fluorinated bixbyite Y2O3(111), with 3.1 F per nm², ligand transfer F* + Si(CH3)4 → CH3* + SiF(CH3)3, which hands CH3 to a top Y atom (originally bonded to 3 O and 3 F), 1.94 nm² cell by r²SCAN+rVV10 (remark: not checked against measurements) -> E_ads before reaction (negative = bound) -0.49 eV, energy of the separated products relative to the separated reactants 1.36 eV, reaction energy from the separated reactants to the adsorbed products, before desorption 0.36 eV, reaction energy of the product desorption step 1.00 eV
ZrO2 with the monoclinic P21/c structure, Be acceptors on 9.38% of the cation sublattice, O-site vacancies (4.69%) providing charge compensation, cell and ions relaxed to zero stress, single Zr29Be3O61 SQS cell by PBEsol -> ⟨ε^S⟩, static relative permittivity 19.0, minimum principal static dielectric constant (clamped, constant strain) 16.7, ε_2^S (static, ε_1^S ≤ ε_2^S ≤ ε_3^S, principal values) 19.8, highest principal static relative permittivity at constant strain 20.5
CH3NHCH2 on W(110) by r²SCAN+rVV10//rev-vdW-DF2 (remark: the same calculation in rev-vdW-DF2 missed its lab check) -> ΔE_form with CH4, NH3 and H2 gases as the energy reference 0.50 eV
vapor-phase elimination of atomic O from AlO2 to give AlO by r²SCAN-D4//ωB97X-D3(BJ) (remark: not checked against measurements) -> bond dissociation energy at 0 K 4.03 eV
gas-phase reaction Se(iBu)2 → SeH(iBu) + Me2C=CH2 by r²SCAN-D4//PBE0-D3(BJ) (remark: not checked against measurements) -> enthalpy of activation at 298 K (one step) 249.5 kJ/mol
B2 NiAl (space group Pm-3m), Be on Al's site by RPBE (remark: not checked against measurements) -> one third of the trace of the isotropic elastic dipole tensor, Tr(P)/3 (positive if the defect expands the lattice) -5.2 eV
RuOF4* + BH2* → RuOF3* + BH2F* on Ru(0001) by optB88-vdW//rev-vdW-DF2 (remark: the same calculation in rev-vdW-DF2 missed its lab check) -> transition-state energy relative to the separately adsorbed reactants 0.59 eV
α-cristobalite SiO2 (101) with silanol number α_OH = 4.9 nm⁻² (single silanols), Hf atom (in C8H19HfN2; bonded to 2 N and C, and to 2 O of the surface) of the adsorbed product of the step O-Hf(NEt2)3* → O-Hf(NEt2)(NEtCHMe)* + HNEt2 (earlier: Hf(NEt2)4 binds at O-H and loses NEt2 as HNEt2), adsorbed at an areal density of 0.61/nm² by PBEsol ΔSCF on r²SCAN+rVV10 geometries (remark: not checked against measurements; the product may have lower forms; less sure for a transition metal in a compound) -> core-level Hf 4f7/2 binding-energy shift (relative to Hf bonded to 4 N in gaseous Hf(NEt2)4) 0.72 eV
Si (elemental silicon), C-vacancy complex (VSi–CSi), charge -1, spin 1/2, about Cs symmetry, nucleus: C with 3 Si at 1.86 Å, part of the defect, 4.35 Å from the atom with the most spin by DD-PBE0 on HSE06 geometries -> isotropic ¹³C hyperfine coupling constant 4.77 MHz, axial component b of the carbon-13 hyperfine tensor (A∥ = a + 2b) 2.52 MHz, spin-up minus spin-down electron count in the atom's Voronoi cell 0.026 electrons
clean Rh(111), O atom (in CO; bonded to C; one of 2 alike) of reacted W(CO)6 (split into C4O4W (on Rh) and 2 × CO (on Rh)), adsorbed at an areal density of 1.01/nm² by r²SCAN ΔSCF on r²SCAN+rVV10 geometries (remark: its lab check passed, but had no case like this; other products may be lower) -> E_B(O 1s) (E_F = 0, calibrated to one experimental line) 530.30 eV
amorphous Al2O3 with 7.2 OH per nm², tricarbonyl(cycloheptatriene)molybdenum adsorbed on a full inhibitor layer of ethanol (bound by EtOH + OH* → C2H5O* + H2O; 5.4 per nm²), 1.11 nm² cell by transition-state theory on ωB97M-V//r²SCAN+rVV10 (remark: not checked against measurements; one patch of a glass that a learned potential made; the slab has a lower form; with estimated vibrations) -> k_B T² d ln k_des/dT for molecular desorption at 250 °C 0.66 eV, base-10 logarithm of the rate constant for desorption of the intact molecule in s⁻¹ at 150 °C 10.1, base-10 logarithm of the rate constant for desorption of the intact molecule in s⁻¹ at 250 °C 11.6, base-10 logarithm of the rate constant for desorption of the intact molecule in s⁻¹ at 350 °C 12.6
HfO2/SiO2 on Si(001) (model 2), Si dangling bond (backed by three Si) (charge +1; 1.1 Å into the Si from the Si/SiO2 interface at the channel's upper face; nearest its centre are Si at 0.0 Å, Si at 2.3 Å and Si at 2.3 Å) in a stack by PBEsol on HSE06 geometries (remark: atoms' shifts narrowly missed their lab check; one small model of the interface) -> change in initial-state Si 2p binding energy caused by the defect at one atom 3.5 Å from its centre 0.21 eV, change in initial-state Si 2p binding energy caused by the defect at one atom 3.6 Å from its centre 0.22 eV, change in initial-state Si 2p binding energy caused by the defect at one atom 3.7 Å from its centre 0.17 eV, change in initial-state Si 2p binding energy caused by the defect at one atom 3.8 Å from its centre 0.18 eV, change in initial-state Si 2p binding energy caused by the defect at one atom 3.9 Å from its centre 0.20 eV, change in initial-state Si 2p binding energy caused by the defect at one atom 4.1 Å from its centre 0.26 eV
adsorption structure of HfCl4 on bare, non-hydroxylated β-Si3N4(10-10), undissociated, 0.76 molecules/nm² by r²SCAN+rVV10 (remark: partly dissociated, with a bond stretched by over 18%; at best metastable, as a reacted form is lower in r2SCAN+rVV10) -> Bader charge on the adsorbate (net, positive for electron loss) -0.12 e, adsorbate-induced shift of the vacuum level -0.30 eV
surface-hydroxylated m-HfO2(-111) (2.3 OH_t and 2.3 OH_br per nm²), C atom (in C7H9Ru; bonded to 2 H and 2 C) of the adsorbed product of the step O-H* + Ru(EtCp)(dmpd) → O-Ru(EtCp)* + Hdmpd (dmpd = 2,4-dimethylpentadienyl), adsorbed at an areal density of 0.76/nm² by r²SCAN+rVV10 (remark: the product may have lower forms) -> shortest C-H bond distance 1.09 angstrom, max. C-H bond distance 1.10 angstrom, shortest C-C bond distance 1.50 angstrom, longest C–C bond 1.52 angstrom, vertical distance above the highest heavy atom of the adsorbate-free surface 2.5 angstrom
Ge dangling-bond defect of the Ge_2O≡Ge type near the interface of GeO2 on Ge(001), 0.9 Å into the Ge from interface 1, total charge 0, reaction: Ge-H + HF → Ge-F + H2 by HSE06 (remark: one path at one site in one model; not checked against measurements) -> E_a,fwd 1.74 eV, reverse barrier 1.69 eV, E_FS − E_IS 0.05 eV
amorphous 3:1:2 indium-gallium-zinc oxide, O atom (bonded to 1 In, 1 Ga and 1 Zn; 2.38 Å from the defect) at an O vacancy holding two H (charge 0; as two H on metals; the missing O was bonded to 2 In, 1 Ga and 1 Zn; nearest metals In at 2.1 Å, In at 2.1 Å, Ga at 2.3 Å, Zn at 2.8 Å and Ga at 3.3 Å) by LAK on r²SCAN geometries (remark: such values missed their lab check; a learned potential made the glass; includes a lasting rearrangement of the glass) -> ¹⁷O QCC (C_Q) 5.22 MHz
GeO2 (amorphous), reaction Ge-O + HF → Ge-F + H-O of one molecule with one Ge-O bond, for cleavage of one 1.76 Å bond selected for a low transition-state energy, where the attacked Ge has 4 O neighbors and the departing O has 2 Ge neighbors, with an Ge–O–Ge angle of 110° by r²SCAN on r²SCAN+rVV10 geometries (remark: not checked against measurements; a learned potential made the glass; other bonds change too) -> initial-state energy (molecule next to the bond) referenced to the free gas and the bare glass -0.57 eV
fragmentation of adsorbed Ta(CH3)2 into Ta(CH3) and CH3 adspecies on Si-terminated TaSi2(10-12) by harmonic transition-state theory on rev-vdW-DF2 (remark: this method missed its lab check on barriers) -> log₁₀ of the forward rate constant k_f (s⁻¹) at 200 °C 10.1, log₁₀ of the forward rate constant k_f (s⁻¹) at 300 °C 10.5, log₁₀ of the forward rate constant k_f (s⁻¹) at 400 °C 10.8, base-10 logarithm of the per-site reverse rate constant in s⁻¹ at 300 °C and unit coverages 6.1
VN (vanadium(III) nitride) (space group P-6m2), Co diffusing by the vacancy mechanism, replacing vanadium, with a vanadium-site vacancy as its partner by optB86b-vdW on r²SCAN geometries (remark: not checked against measurements) -> solute–vacancy binding energy (positive = attractive) 0.18 eV
V_O in a TaN(001)-electrode stack of amorphous HfO2, amorphous HfO2 region, 5.7 Å away from the last atomic plane of the electrode at interface 2, bonded to 4×Hf, 8.0×10¹³ cm⁻² by r2SCAN (remark: one site in one model; not checked against measurements) -> defect formation energy, E_F set by the metal electrode, μ from the total energy of the O2 molecule 6.44 eV, O scavenging energy, site to electrode interstitial (negative if favorable) 5.42 eV, energy change on transferring O from this site to a pre-existing N vacancy in the gate metal (negative if favorable) 4.53 eV, reaction energy for moving this site's oxygen atom to the nearer interface (negative = exothermic) 2.23 eV
pristine surface of amorphous InGaZnO4, I atom (in H2ISi; bonded to Si) of reacted SiH2I2 (split into H2ISi (on O) and I (on Zn)), adsorbed at an areal density of 0.86/nm² by PBEsol ΔSCF on r²SCAN+rVV10 geometries (remark: not checked against measurements; one small patch, and a learned potential made the glass; other products may be lower) -> I 3d5/2 BE shift (reference: I attached to Si in SiH2I2 vapor) -0.77 eV
Co native oxide surface model: wurtzite CoO(0001), 5.7 OH/nm², all bridging, reaction Ru(tmm)(CO)3 → C7H5O3Ru* + H* (by C-H scission; Ru(tmm)(CO)3 = tricarbonyl(trimethylenemethane)ruthenium) at a full inhibitor layer of acetic acid (bound by AcOH + OH* → C2H3O2* + H2O; 5.7 per nm²), 1.40 nm² of surface per supercell by HSE06-D3(BJ)//r²SCAN+rVV10 (remark: not checked against measurements; from a constrained structure, not a true saddle) -> E_TS − E(separated reactants) 3.16 eV, activation energy E_a referenced to the adsorbed state 3.58 eV, transition-state destabilization by the inhibitor (positive if raised), inhibited minus uninhibited surface at their respective best sites 2.89 eV
a (100) superlattice of rutile TiO2 and HfO2, 3 and 3 cation planes in turn, stress-free, space group P2, the ideal rutile cell's axes, single domain at 0 K and fixed strain by r²SCAN+rVV10 with PBEsol's Born charges and ε∞ (remark: this method missed its lab check; the cell is polar, so this may be a frozen ferroelectric's response; undoped rutile TiO2 comes out much too soft) -> average total (electronic + ionic) dielectric constant 39.4, static ε_r normal to the layers 36.6, a-axis static dielectric constant 36.6, static permittivity ε_b 45.0, static permittivity parallel to the c axis 36.7
surface dissociation step H2(ad) → 2 H(ad) on molybdenum(110) by harmonic transition-state theory on rev-vdW-DF2 (remark: this method missed its lab check on barriers; it probably has a faster way to split) -> log₁₀ of the forward rate constant k_f (s⁻¹) at 200 °C 12.9, log₁₀ of the forward rate constant k_f (s⁻¹) at 300 °C 13.0, log₁₀ of the forward rate constant k_f (s⁻¹) at 400 °C 13.0, base-10 logarithm of the per-site reverse rate constant in s⁻¹ at 300 °C and unit coverages 4.7, log₁₀ of the surface reaction probability per collision from the gas phase at 300 °C 0.0
m-zirconium(IV) oxide, C-for-O substitution (CO), charge +1, spin 1/2, on the O site with 3 Zr at a mean 2.09 Å, about C1 symmetry, nucleus: Zr with 7 O at 2.04 to 2.31 Å, 3.22 Å from the atom with the most spin by r²SCAN on HSE06 geometries (remark: this charge is never the stable one; the isotropic part lacks core polarization; in a test radical the isotropic part was over 25% off the all-electron value) -> Zr-91 spin-dipolar hyperfine constant A_dip (A∥ = A_iso + 2A_dip) -1.60 MHz
the gas-phase dissociative electron attachment e⁻ + SiMe3(OH) → SiMe2(OH)⁻ + CH3 by ωB97M-V//ωB97X-D3(BJ) (remark: not checked against measurements) -> thermodynamic threshold (T = 0 K) 3.05 eV
wurtzite cadmium(II) selenide (space group P63mc), B-for-Se substitution (BSe) by DD-RSH-CAM -> r_min(B–Se), charge state q = +3 1.98 angstrom, off-centre displacement of the B atom at charge +3 2.85 angstrom, r_min(B–Cd), charge state q = 0 2.42 angstrom, off-centre displacement of the B atom at charge 0 0.02 angstrom, r_min(B–Cd), charge state q = -1 2.28 angstrom, off-centre displacement of the B atom at charge -1 0.04 angstrom
Cu2O(100) with a bridging OH density of 5.6 nm⁻², as a model of the native oxide on Cu, reaction C3H9OSi* + H2O → C3H10OSi + OH* at a full inhibitor layer of (dimethylamino)trimethylsilane (bound by SiMe3(NMe2) + H* → SiC3H9* + C2H7N; 2.8 per nm²), 1.43 nm² of surface per supercell by HSE06-D3(BJ)//r²SCAN+rVV10 (remark: r2SCAN+rVV10 missed its lab check on layers' densities and losses; the gaseous product is hardly bound there) -> reaction energy with the products still adsorbed, referenced to the separated reactants 0.82 eV
hydrolytic cleavage of the tungsten–oxygen bond of the WO3 model compound WO2(OH)-OWO2OH by H2O in an aqueous medium, hydrolysis pathway, in pure water, 3 extra water molecules treated explicitly by PBE0-D3(BJ)/SMD//B3LYP-D4 (remark: this method missed its lab check; includes the metal's uptake of water; the metal may hold too few waters; forms with a further bridge, which can be much lower, were left out) -> reactant-complex free energy at 25 °C, referenced to the free reactants -32.4 kJ/mol, free energy barrier to W–O bond breaking measured from the isolated reactants at 25 °C 2.1 kJ/mol, ΔG of the product complex vs. separated reactants (25 °C) -14.7 kJ/mol
Si0.5Ge0.5(100)-2×1 capped with one Cl per dimer atom, etch step (*Ge)(*Si)SiCl2 + HCl(g) → (*Si)SiCl3 + *GeH (HCl breaking the Si-Ge back bond; once the site has reacted with 1 Cl2), periodic surface cell, 1.22 nm² in area by HSE06-D3(BJ)//r²SCAN+rVV10 with a ωB97M-V cluster correction (remark: r2SCAN+rVV10 missed its lab check on barriers; a lower path may exist; includes the strain of a crowded layer; one random arrangement of the alloy) -> activation energy E_a, referenced to the adsorbed state 2.14 eV, transition-state energy vs. reactants at infinite separation 1.96 eV, effective barrier, defined as the largest rise from any state to a later state 2.14 eV
Sc-substituted wurtzite AlN (25% of all cation sites) with neighboring c-plane cation layers filled one by one, zero stress, Al36Sc12N48 supercell, homogeneous polarization switching via the layered hexagonal phase by HSE06 on r²SCAN+rVV10 geometries (remark: not checked against measurements) -> ΔE_sw (switching barrier) 146.2 meV per formula unit
gas-phase dissociative ionization e⁻ + ZnEt(iBu) → ZnEt⁺ + iBu + 2 e⁻ by ωB97M-V//ωB97X-D3(BJ) (remark: not checked against measurements) -> thermodynamic threshold (T = 0 K) 9.92 eV